Simulation summary

1. hexagonal La2O3 (P-3m1), Co on La's site, charge +3, spin 5/2, about Cs symmetry, nucleus: La with 6 O at 2.33 to 2.63 Å, 3.56 Å from the atom with the most spin: r2SCAN on HSE06 geometries (remark: a lower, rearranged state exists) net unpaired spin inside the atomic Voronoi polyhedron 0.003 electrons
2. 4H-SiC, defect pair of vanadium substituting for silicon and a carbon-on-silicon antisite, 4H polytype, charge -1, spin 1, on the quasi-cubic site of Si and the quasi-cubic site of Si, about C1 symmetry, nucleus: Si with 4 C at 1.85 to 1.91 Å, 3.17 Å from the atom with the most spin: DD-PBE0 on HSE06 geometries net unpaired spin inside the atomic Voronoi polyhedron 0.009 electrons
3. HfO2 (Pca21), Ti on Hf's site next to a vacancy of O, charge -1, spin 1/2, on the O site with 4 Hf at a mean 2.18 Å, about C1 symmetry, nucleus: Hf with 6 O at 2.05 to 2.22 Å, 3.35 Å from the atom with the most spin, mean of 2 alike: PBEsol on HSE06 geometries (remark: the electron may be partly the host's own) net unpaired spin inside the atomic Voronoi polyhedron 0.015 electrons
4. bixbyite In2O3 (Ia-3, no. 206), F(i)-Mo(In), charge +1, spin 1/2, on the In site with 6 O at a mean 2.19 Å, about C1 symmetry, nucleus: Mo with 6 O at 1.85 to 2.18 Å and 1 F at 2.07 Å, part of the defect and with the most spin: DD-PBE0 on HSE06 geometries net unpaired spin inside the atomic Voronoi polyhedron 0.826 electrons